Formula	Space group	System	Theory	Remark	Result
TiMoSi2	Pmm2	-	PBEsol	-	electron-phonon resistivity at 300 K 17 μΩ·cm
Fr2Ga2P2O	C2/m	-	TM	-	calculated lowest direct bandgap 1.366 eV
Cu2In2SnSb	P-4m2	-	PBEsol	-	basal-plane ρλ 12.90 10⁻¹⁶ Ω m²; ρλ along the c-axis 11.77 10⁻¹⁶ Ω m²; Poisson's ratio ν_H in the Hill approximation 0.396; polycrystalline longitudinal sound velocity 3.485 km s⁻¹; transverse elastic wave velocity in the polycrystal 1.449 km s⁻¹; Debye temperature Θ_D from the average sound velocity 175.8 K
ordered Sn0.75Ge0.25O2	P-4m2	P = 10 GPa	r²SCAN	without LO-TO splitting	top zone-centre optical mode 855 cm-1
Rb2LiMoF6	Fm-3m	lattice parameters set to K2LiMoF6 values	HSE06	-	minimum optical phonon frequency ω_min at the Γ point (imaginary modes negative) 104.0 cm-1
K2LiIrBr6	P-3m1	-	rev-vdW-DF2	-	calculated energy band gap 1.4 eV
Ge3C	C2/m	-	LDA	-	K_0 110 GPa
Ca4SnN4	P-1	-	r2SCAN+rVV10	-	atomic volume 16 Å^3/atom
Ca2TiPtO6	I4/m	-	MACE-MPA-0 (machine-learned potential)	-	frequency of the highest optical mode at Γ in the computed cell 761.2 cm-1
Mg2ZnO3	I4/mmm	-	HSE06	-	calculated energy band gap 4.3 eV
Sr3Au2Mg2P4	P-3m1	-	LDA	-	E_form -1.0 eV per atom
Fr2CuAgO4	Amm2	+1% uniaxial strain along [100]	HSE06	without LO-TO splitting	top zone-centre optical mode 648 cm-1
Fe4Ag5	I4/mmm	-	PBEsol	-	magnetization M 1.2 μ_B/atom
ordered HgSe0.8Te0.2	R3m	uniaxial strain ε = +2.4% along [0001]	Stillinger-Weber (force field)	-	atomic volume 29 Å^3/atom
HfAuCuIn	F-43m	-	mBEEF	-	E_form -0.4 eV per atom
Y2PtAg	Fm-3m	-	LDA	-	density of states N(E) averaged over approximately E_F ± 0.2 eV 0.677 states/eV per atom; Fermi velocity averaged over the Fermi surface 5.151 10⁵ m/s
Sc2TiPd3	Cmmm	-	PBEsol	-	atomic volume 17 Å^3/atom
Ta2WB2	P4/mbm	-	PBEsol	-	atomic volume 12 Å^3/atom
AsGaO2S	P4mm	-	r2SCAN+D3(BJ)	-	orientationally averaged effective hole mass (harmonic average) 0.560 m_0
ordered Cs0.5K1.5S	P-4m2	-	PBEsol	-	calculated energy band gap 2.0 eV
SbScSeSTe	Cm	-	SevenNet-l3i5+D3(BJ) (machine-learned potential)	-	E_form -0.9 eV per atom
Sc6Pd4AlIn	I4/mmm	-	PBEsol	-	K_0 102 GPa
RaPdBr6	R-3m	-	PBEsol	without LO-TO splitting	top zone-centre optical mode 236 cm-1
In3Ga2P4Sb	R3m	-	r2SCAN+D4	-	E_form -0.3 eV per atom